(010)-oriented MnCoB2 surface (Pmc21), 4.0 Å slab by HSE (remark: doubtful: it includes the strain energy of another functional's geometry) → surface energy per unit area 1.66 J/m^2
(110)-oriented TiRu5Si4 surface (P4/mmm), 4.2 Å slab by GGA-PBEsol → N(E) within ~0.2 eV of EF 0.864 states/eV per atom
Ag2O3 (Fdd2), In_Ag, with 8.33% indium by r2SCAN+D4 → theoretical largest energy gap near the Fermi level 0.619 eV, theoretical HOMO-LUMO gap 0.619 eV
ordered Hg0.875Zn0.125Te (Amm2), Au_Hg (site 2 of 4), 1/14 substitution by r²SCAN → length of lattice vector a 4.554 Å, cell parameter along the b axis 18.34 Å, c 13.07 Å, average of the 4 shortest interatomic distances from the doping site 2.721 Å, relative variation of the volume per atom -1.228 %
MgAc2O4 (I4/mmm), (100) surface, 3.9 Å film by SOGGA (remark: doubtful: it includes the strain energy of another functional's geometry) → surface energy per unit area 0.90 J/m^2
MoIr6Rh (P-6m2), neutral Ir vacancy (site 2 of 2), 24-atom cell by optB88-vdW → N(E) within ~0.4 eV of EF 0.985 states/eV per atom
(010)-oriented La2S3 surface (C2/m), 18.9 Å slab by HSE → surface energy per unit area 0.40 J/m^2
Cs2CrF6, (110) surface slab, ca. 13 Å thick by HSE12 → highest spin magnetic moment among all atomic sites 1.757 Bohr magnetons
Mg3Cd3Zn2S8 (P-4), v_Zn⁰ (site 1 of 2), 32-atom supercell, referenced to the pure elements by MACE-MPA-0 (machine-learned potential) → energy of formation 3.41 eV
(100)-oriented Ru2CuAl3 surface (P4/nmm), 6.3 Å slab by r²SCAN → surface energy per unit area 1.96 J/m^2
CsCNSe (Pnma) by MACE-MPA-0 (machine-learned potential) → wavenumber of the lowest-lying optical phonon at the Brillouin zone centre (negative if imaginary) 20.98 cm⁻¹
Pt4S3Se4Te (P1) by rVV10 → N(E) within ~0.4 eV of EF 0.262 states/eV per atom
A15 V3Al by r2SCAN+rVV10 → N(E) within ~0.4 eV of EF 1.214 states/eV per atom, spin polarisation near the Fermi level -12.56 %, highest spin magnetic moment among all atomic sites 0.439 Bohr magnetons
W3B2 (P4/mbm), C_B, 1/12 substitution by GGA-PBEsol → N(E) within ~0.4 eV of EF 0.437 states/eV per atom
Be4Si3CN8 (C2) by HSE → theoretical VBM–CBM gap 4.88 eV
K2CN2 (C2/m), (100) surface, 10.9 Å film by TASK → ionisation energy 3.08 eV